Density: calculated and measured

### YSBr (Pmmn)
| source | value | notes |
|---|---|---|
| HSE06+D3 | 3.98 g/cm³ | calculated |
| optB86b-vdW | 3.84 g/cm³ | calculated |
| r2SCAN+D4 | 3.74 g/cm³ | calculated |
| r2SCAN+rVV10 | 3.82 g/cm³ | calculated |
| rVV10 | 3.803 g/cm³ | calculated |
| DFT (r2SCAN) | 3.59 g/cm³ | calculated |
| rev-vdW-DF2 | 3.79 g/cm³ | calculated |
| experiment | 3.79 g/cm³ | FeOCl type, X-ray density |

### eakerite (Ca2Al2SnSi6O18(OH)2·2H2O)
| source | value | notes |
|---|---|---|
| DFT (r2SCAN) | 2.89 g/cm³ | calculated |
| experiment | 2.93 g/cm³ | eakerite, calculated from X-ray cell |
| experiment | 2.931 g/cm³ | eakerite, single crystal, calculated from X-ray cell |

### D03 Fe3Si
| source | value | notes |
|---|---|---|
| DFT (PBEsol) | 7.676 g/cm³ | calculated |
| DFT (r2SCAN) | 7.31 g/cm³ | calculated |
| DFT (PBE) | 7.392 g/cm³ | calculated |
| OFR2 | 7.64 g/cm³ | calculated |
| experiment | 7.191 g/cm³ | single crystal, 293 K |
| experiment | 7.15 g/cm³ | gupeiite |
| experiment | 7.25 g/cm³ | D0_3, from lattice parameters |

### α-MoO3·H2O
| source | value | notes |
|---|---|---|
| DFT (r2SCAN) | 3.39 g/cm³ | calculated |
| r2SCAN+D4 | 3.49 g/cm³ | calculated |
| r2SCAN+rVV10 | 3.55 g/cm³ | calculated |
| experiment | 3.4 g/cm³ | triclinic |

### Sb4O5Cl2 (P21/c)
| source | value | notes |
|---|---|---|
| rev-vdW-DF2 | 4.84 g/cm³ | calculated |
| r2SCAN+rVV10 | 4.98 g/cm³ | calculated |
| experiment | 5.01 g/cm³ | - |
| experiment | 5 g/cm³ | - |

### Zn2P2O7 (C2/c)
| source | value | notes |
|---|---|---|
| DFT (r2SCAN) | 4.15 g/cm³ | calculated |
| r2SCAN+rVV10 | 4.25 g/cm³ | calculated |
| hybrid DFT (HSE06) | 4.03 g/cm³ | calculated |
| experiment | 4.13 g/cm³ | α, single crystal, X-ray density, X-ray diffraction |

### spinel Co3Se4
| source | value | notes |
|---|---|---|
| DFT (PBE) | 6.863 g/cm³ | calculated |
| r2SCAN+rVV10 | 6.68 g/cm³ | calculated |
| DFT (r2SCAN) | 6.58 g/cm³ | calculated |
| experiment | 6.17 g/cm³ | bornhardtite |

### Na4SnTe4 (P212121)
| source | value | notes |
|---|---|---|
| r2SCAN+rVV10 | 4.21 g/cm³ | calculated |
| experiment | 4.15 g/cm³ | orthorhombic, direct density measurement |

### greenalite (Fe3Si2O5(OH)4) (P31m)
| source | value | notes |
|---|---|---|
| r2SCAN+U | 3.31 g/cm³ | calculated |
| experiment | 3.15 g/cm³ | greenalite, calculated from X-ray cell |

### Ba2Ce(CO3)3F (P21/m)
| source | value | notes |
|---|---|---|
| r2SCAN+U | 4.71 g/cm³ | calculated |
| experiment | 4.7 g/cm³ | kukharenkoite-(Ce) |

### α-P4S3
| source | value | notes |
|---|---|---|
| r2SCAN+rVV10 | 2.13 g/cm³ | calculated |
| experiment | 2.03 g/cm³ | single crystal, direct density measurement |
| experiment | 2.08 g/cm³ | crystal or theoretical maximum density |
| experiment | 2.06 g/cm³ | from lattice constants, X-ray |
| experiment | 2 g/cm³ | 293 K |

### Li2SnS3 (C2/c)
| source | value | notes |
|---|---|---|
| DFT (r2SCAN) | 3.47 g/cm³ | calculated |
| r2SCANh | 3.49 g/cm³ | calculated |
| HSE06+D3 | 3.75 g/cm³ | calculated |
| r2SCAN+rVV10 | 3.53 g/cm³ | calculated |
| experiment | 3.507 g/cm³ | monoclinic, X-ray density |

### hexagonal GeSb4Te7
| source | value | notes |
|---|---|---|
| vdW-DF-cx | 6.53 g/cm³ | calculated |
| vdW-DF3-opt2 | 6.39 g/cm³ | calculated |
| DFT (r2SCAN) | 6.12 g/cm³ | calculated |
| optB86b-vdW | 6.38 g/cm³ | calculated |
| r2SCAN+rVV10 | 6.35 g/cm³ | calculated |
| rev-vdW-DF2 | 6.358 g/cm³ | calculated |
| rVV10 | 6.071 g/cm³ | calculated |
| r2SCAN+D4 | 6.3 g/cm³ | calculated |
| experiment | 6.503 g/cm³ | trigonal, calculated from lattice parameters |

### Nb2GaC MAX phase (P63/mmc)
| source | value | notes |
|---|---|---|
| DFT (PBEsol) | 7.836 g/cm³ | calculated |
| DFT (r2SCAN) | 7.69 g/cm³ | calculated |
| DFT (PBE) | 7.638 g/cm³ | calculated |
| r2SCAN+rVV10 | 7.74 g/cm³ | calculated |
| experiment | 7.73 g/cm³ | theoretical density from lattice parameters |

### LuAgTe2 (P3m1)
| source | value | notes |
|---|---|---|
| hybrid DFT (HSE06) | 7.13 g/cm³ | calculated |
| r2SCAN+rVV10 | 7.36 g/cm³ | calculated |
| DFT (r2SCAN) | 7.22 g/cm³ | calculated |
| r2SCANh | 7.2 g/cm³ | calculated |
| vdW-DF-cx | 7.46 g/cm³ | calculated |
| experiment | 8.06 g/cm³ | trigonal, CuScS2 type, X-ray |

### K3Cu8S6 (C2/m)
| source | value | notes |
|---|---|---|
| DFT (r2SCAN) | 4.36 g/cm³ | calculated |
| experiment | 4.24 g/cm³ | monoclinic, X-ray density |